Simulation summary

Our DFT code (r²SCAN) gives 10^19.95 cm⁻³ Al-doped 4H-SiC from growth at 2100 °C and anion share 1 a base-10 logarithm of the hole concentration per cm³ of 19.32, an acceptor level E_A of 0.160 eV, a log₁₀(solubility/cm⁻³) of 20.57 and a dopant supersaturation of -0.628 eV.

VASP (PBEsol with hybrid band edges) predicts that MoSe2 containing 10^18 Nb atoms/cm³, grown at 900 °C and anion richness 0.7 (0 = anion-poor, 1 = anion-rich) has a base-10 logarithm of the hole concentration per cm³ of 17.32, an acceptor level E_A of 0.147 eV, a log₁₀(solubility/cm⁻³) of 20.56 and a dopant supersaturation of -1.16 eV.